Q: What does DFT (PBEsol) give for molybdenum diffusion along the (101̄2)[12̄10] symmetric tilt grain boundary in hexagonal close-packed ruthenium (remark: the same calculation in r2SCAN missed its lab check)?
A: The E(substitutional Mo) − E(most stable Mo state there) is 0.00 eV and the energy difference between the substitutional Mo–vacancy pair on Ru sites and the most stable state of Mo there is 1.76 eV.

Q: What does RPBE give for Mo diffusion along the coincidence interface of Cu(111) with β-Si3N4(0001) (matched at 9:1 surface cells, rotated by 0°, Si3N4 strained by -0.3% and -0.3%) (remark: the same calculation in r2SCAN missed its lab check; an idealized interface)?
A: The E(substitutional Mo) − E(most stable Mo state there) is 0.00 eV, the energy difference between the substitutional Mo–vacancy pair on Cu sites and the most stable state of Mo there is 0.76 eV and the energy difference between the Mo interstitial or interstitialcy and the most stable state of Mo there is 0.22 eV.